{"compound": "Rh(111) with no preadsorbed species", "system": "band of the symmetric Rh-C stretch of CH3 bonded to three Rh (one mode per cell) at the reacting site after the step InMe3 → InMe2* + Me*, cell area 1.0 nm²", "method": "r2SCAN+rVV10", "remark": "the product may have lower forms", "average length of the stretching bonds [Å]": 2.248, "Cartesian harmonic force constant k coupling the two atoms along their bond [eV/Å²]": 2.2}
{"compound": "step MoO* → Mo* + O* on the Si-terminated Mo₃Si(110) surface with a Si precoverage of 14.8 nm⁻²", "system": "surface cell area 1.35 nm²", "method": "harmonic transition-state theory on optB88-vdW//rev-vdW-DF2", "remark": "the same calculation in rev-vdW-DF2 missed its lab check on clean surfaces' barriers; the surface itself rearranges; the layer has a lower arrangement that the search missed; the barrier may be too high, as the path starts above the reactants' lowest state; the saddle has no imaginary mode on a rigid slab; a lower path, on which other bonds change too, may exist", "log10(k_rev/s⁻¹) at 300 °C, per site at unit coverages": -0.7}
{"compound": "perovskite-structured KNbO₃", "system": "Cm-symmetry film with 0% equibiaxial strain in the (111) plane", "method": "r2SCAN+rVV10", "remark": "not checked against measurements; functionals give different space groups", "average K–ligand bond length [Å]": 2.827, "d_min of K bonds [Å]": 2.752, "effective coordination number of K": 11.8, "max. K displacement from ideal site [Å]": 0.10, "average Nb–ligand bond length [Å]": 1.969, "d_min of Nb bonds [Å]": 1.895}
{"compound": "Ga₂O₃ in the amorphous state", "system": "Ga atom (bonded to 5 O at 1.86 to 2.13 Å), quenched structure 7, no defects", "method": "LAK on r2SCAN geometries", "remark": "such values missed their lab check; a learned potential made the glass", "quadrupole interaction constant C_Q of the ⁷¹Ga nucleus [MHz]": 12.1}
{"compound": "breaking of the Si-N bond by H₂PO₄⁻(aq) in SiN_x modeled as the cluster SiH(OH)₂-NHSiH₃", "system": "extra explicit waters: 3, etchant: 1 M, mechanism: associative, path: alternative to the lowest found", "method": "ωB97M-V/SMD//B3LYP-D4", "remark": "this method missed its lab check; rough, as a constrained structure stands in for a saddle; ωB97M-V's Si-N barriers are far below those from measured etch rates", "Δ‡G at 25 °C (greatest increase from the reactants or any preceding local minimum) [kJ/mol]": 63.7}
{"compound": "α-cristobalite SiO₂(101) with a single-silanol density of 4.9 nm⁻²", "system": "band of the bend of OH bonded to Si (the higher in wavenumber of 2 such; one mode per cell) at the reacting site after the step Ru(chd)(CO)3 → Ru(chd)(CO)2* + CO (chd = 1,3-cyclohexadiene), cell area 1.6 nm²", "method": "r2SCAN+rVV10", "remark": "the product may have lower forms", "fraction of the band's vibrational character from the assigned motion [%]": 76}
{"compound": "α-GaN", "system": "Ti interstitial, defect charge of +4", "method": "r²SCAN", "net atomic charge from Bader analysis for one Ga atom 2.7 Å from the center of the defect [e]": 1.58, "average Bader charge of 2 Ga atoms 3.7 Å from the defect center [e]": 1.64, "net atomic charge from Bader analysis for one N atom 3.7 Å from the center of the defect [e]": -1.59}
{"compound": "metal-ferroelectric-metal stack of (001)-oriented P4mm PbTiO₃ and Au(001) electrodes at zero bias", "system": "film of 16 cation planes, TiO₂ (bottom) and PbO (top) terminations, fcc Au electrodes coherently strained to the film, sharp interfaces, monodomain, spontaneously switched from P down to P up", "method": "r2SCAN+rVV10", "remark": "not checked against measurements", "bulk value of the average out-of-plane cation–anion polar shift [Å]": 0.41}
{"compound": "8-formula-unit BaTiO₃ perovskite supercell with 3 La substituted for Ba and 3 Al for Ti", "system": "single quasirandom supercell with Cm symmetry at zero stress", "method": "r2SCAN+rVV10", "remark": "not checked against measurements", "average Al–ligand bond length [Å]": 1.953, "d_min of Al bonds [Å]": 1.922, "effective coordination number of Al": 6, "max. Al displacement from ideal site [Å]": 0.02, "max. O displacement from ideal site [Å]": 0.12}
{"compound": "a Si vacancy near the interface of SiO2 on Si0.75Ge0.25(001) strained to Si", "system": "2.2 Å into the Si0.75Ge0.25 from interface 1, at a site bonded to 1 Ge + 3 Si", "method": "HSE06", "remark": "one site in one model", "total spin magnetisation in charge state 0 [μ_B]": 0.00, "shortest Si-Ge distance across the vacancy in charge state 0 [Å]": 2.49}
{"compound": "reaction CoH(tmeda)Cl* → Co(tmeda)Cl* + H* on Co(0001)", "system": "tmeda: tetramethylethylenediamine", "method": "harmonic transition-state theory on rev-vdW-DF2", "remark": "this method missed its lab check on barriers; only an estimate, as no saddle converged", "log10 of the forward rate coefficient in s⁻¹ at 200 °C": 8.5, "log10 of the forward rate coefficient in s⁻¹ at 300 °C": 9.2, "log10 of the forward rate coefficient in s⁻¹ at 400 °C": 9.8}
{"compound": "GeO₂ in the amorphous state", "system": "one Ar atom, at one cell's bottleneck, in a ring of 7 Ge and 7 O atoms, centred 1.51 Å from the nearest atom of the undisturbed glass, closest contact Ar to O 2.69 Å", "method": "PBE0-D3(BJ) on r2SCAN+rVV10 geometries", "remark": "not checked against measurements; a learned potential made the glass", "activation energy for permeation, from the gas phase to the top of the easiest path through the glass [eV]": 1.78, "ETS − E_min for diffusion (TS: highest point of the easiest path through the glass, min: lowest-energy site) [eV]": 2.02}
{"compound": "SiC", "space_group": "F4̄3m", "system": "cleavage along the (100) plane, cleaved between atomic layers 1.09 Å apart, one surface Si-terminated and the other C-terminated", "method": "r²SCAN", "broken-bond density [per nm²]": 21.1, "P-wave modulus perpendicular to the plane [GPa]": 415}
{"compound": "rutile SnO₂(110), hydroxylated with 4.7 terminal OH/nm² and 4.7 bridging OH/nm²", "system": "reaction O-H* + Sn(hmds)2 → O-Sn(hmds)* + SiMe3(NHSiMe3) (first ligand exchange; hmds = bis(trimethylsilyl)amido), 1.29 nm² surface cell", "method": "r2SCAN+rVV10", "remark": "other bonds change too; sensitive to the slab's thickness", "change in zero-point energy from the separated reactants to the separated products [eV]": -0.01}
{"compound": "wurtzite CdS (P6₃mc) with an Al-for-Cd substitution of 6.25%, 1.2×10²¹ per cm³", "system": "neutral dopants in a periodic supercell, lattice constants fixed at the undoped r2SCAN+rVV10 values, without SOC", "method": "TASK on r2SCAN geometries", "remark": "the same calculation in HSE06 missed its lab check", "optical effective mass of electrons m*_opt [m₀]": 0.539, "unscreened plasma frequency [eV]": 1.79}
{"compound": "interstitial Rh atom in amorphous hydrogenated silicon carbonitride, a-SiCN:H, containing 21 at.% H", "system": "charge state +1, averaged over the lowest-energy site in each cell", "method": "r²SCAN", "remark": "this method missed its lab check; the glass is a bond-switching model; the guest binds to a flaw of the glass in some cells", "nearest-neighbor distance of Rh [Å]": 1.79}
{"compound": "Al", "space_group": "Fm3̄m", "system": "F-H complex (off-center substitutional F at the Al site, interstitial H), pair at 2.19 Å in a cell of 108 lattice sites, bridged by 2 host atoms, 3 Al in the first shell of F, 4 in that of H", "method": "RPBE on rescaled r2SCAN geometries", "remark": "not checked against measurements; may include binding to the vacancy beside F; the interaction reaches far, so further shells and periodic images may matter", "binding energy Eb (positive values indicate an attractive interaction) [eV]": 0.122}
{"compound": "hydroxylated m-HfO₂(1̄11) with terminal and bridging OH coverages of 2.3 and 2.3 nm⁻²", "system": "C atom (in C8H20HfN2; bonded to 2 H, N and C; one of 4 alike) of the adsorbed product of the step O-H* + O-Hf(NEt2)3* → (O)2Hf(NEt2)2* + HNEt2 (earlier: Hf(NEt2)4 binds at O-H and loses NEt2 as HNEt2), coverage = 0.76/nm2", "method": "r2SCAN ΔSCF on r2SCAN+rVV10 geometries", "remark": "not checked against measurements; the product may have lower forms", "core-level C 1s binding-energy shift (relative to C bonded to 2 H, N and C in gaseous Hf(NEt2)4, a mean over 8 such atoms) [eV]": -0.56, "initial-state part of the C 1s shift (relative to C bonded to 2 H, N and C in gaseous Hf(NEt2)4, a mean over 8 such atoms) [eV]": 0.33, "final-state (screening) part of the C 1s shift (relative to C bonded to 2 H, N and C in gaseous Hf(NEt2)4, a mean over 8 such atoms) [eV]": -0.89}
{"compound": "2D α-In₂Se₃-like AlGaSeTe₂ with the bottom-to-top atomic sequence Te-Al-Se-Ga-Te", "system": "energy zero: polar form, fourfold metal down, structure: AbCaB, sixfold metals, middle anion centred, lattice relaxed for this structure", "method": "GGA-PBEsol", "remark": "not checked against measurements; the gap closes away from the polar form, so it's sensitive to the k-mesh; the polar form is unstable", "E − E_polar [meV per 5-atom cell]": 127.17}
{"compound": "MgZn7Se8", "space_group": "F-43m", "system": "Pt on Zn's site, an ordered alloy, on the 4b site with 4 Se neighbours at a mean 2.47 Å, with the pure elements as reservoirs", "method": "r2SCAN with HSE06 band edges", "remark": "not checked against measurements", "formation energy with the Fermi level at midgap [eV]": 2.96, "most stable charge state with the Fermi level at midgap [e]": 0.00}
{"compound": "Cl-exchanged β-Si₃N₄(101̄0) (initially 4.5 NH₂ and 4.5 NH per nm², 4.5 NH₂ per nm² replaced by Cl)", "system": "1.32 nm² surface cell", "method": "r2SCAN+rVV10", "avg. Bader partial charge prior to modification, surface Si binding 1 added Cl [e]": 3.21, "avg. Bader partial charge, surface Si carrying 1 added Cl, after modification [e]": 3.17, "dbb(Si–N), mean over intact back bonds, before modification, surface Si bonded to 1 added Cl [Å]": 1.733, "mean bond distance from surface Si carrying 1 added Cl to its back-bonded N neighbors, intact bonds, after modification [Å]": 1.723}
{"compound": "wurtzite AlN", "space_group": "P6₃mc", "system": "Sc-Be pair (Sc_Al–Be_Al), charge 0, spin 1/2, about C1 symmetry, nucleus: Be with 3 N at 1.68 to 1.74 Å, part of the defect, 2.6 Å from the atom with the most spin", "method": "HSE06", "Np↑ − Np↓ in the atom's PAW sphere [electrons]": -0.002}
{"compound": "Ge atom occupying an Ni site in amorphous Ni₅₀Ta₅₀", "system": "averaged over sites", "method": "r²SCAN", "remark": "this method missed its lab check; a learned potential made the glass; only 2 sites gave a value; sites were chosen for an easy hop of the host's atom", "difference in vacancy-mediated diffusion activation energy from Ni self-diffusion, taken as barrier difference less vacancy binding energy [eV]": -0.34}
{"compound": "Pca2₁ Hf₀.₅Zr₀.₅O₂ with Sc on 9.38% and V on 9.38% of the cation sites", "system": "zero stress, single Hf₁₃Zr₁₃Sc₃V₃O₆₄ SQS, single domain, axis 1 ∥ long axis, axis 3 ∥ P (fluorite reference)", "method": "GGA-PBEsol", "remark": "not checked against measurements", "stiffness matrix element C44 [GPa]": 70, "stiffness matrix element C55 [GPa]": 22, "stiffness matrix element C66 [GPa]": 72}